Q: What does r2SCAN give for Tl2SrMoO5 (I4mm, no. 107)?
A: The ΔH_f is -1.95 eV atom⁻¹.

Task: estimate the PBE result for tetragonal lead titanate.
Answer: ΔH_f -2.31 eV atom⁻¹
Experimentally, PbTiO3 (P4mm) has a formation enthalpy of -286.5 kcal/mol, or -2.485 eV/atom (distorted CaTiO3 type, 298 K).

Task: estimate the r2SCAN result for lutetium bismuthide (Pm-3m, no. 221).
Answer: ΔH_f -0.51 eV atom⁻¹

Task: estimate the r²SCAN+U+rVV10 result for Cs2AgCrCl6 (P-3m1, no. 164).
Answer: ΔH_f -1.68 eV atom⁻¹

Q: What does r2SCAN give for potassium fluoride (F-43m, no. 216)?
A: The ΔH_f is -2.80 eV atom⁻¹.
When KF (Fm-3m) is measured, the formation enthalpy is -568.6 kJ/mol, or -2.947 eV/atom (298 K).

Q: What does r²SCAN+rVV10 give for ordered CsSn0.5Ge0.5Br3 (Fm-3m, no. 225)?
A: The ΔH_f is -1.29 eV atom⁻¹.

Q: What does r²SCAN+U give for V5F18 (C2/m)?
A: The ΔH_f is -3.04 eV atom⁻¹.

Task: estimate the PBE result for Ba2MnF6 (Fm-3m, no. 225).
Answer: ΔH_f -3.23 eV atom⁻¹